r2SCAN predicts that Ga2Hg5Ge2Se11 (space group P1) has an energy of formation of -0.35 eV/atom.

r2SCAN predicts that MgAs2O6 (space group P-31m) has a density of 5.00 g/cm³, an energy above competing phases of -49 meV/atom and a cohesive energy of 4.49 eV/atom.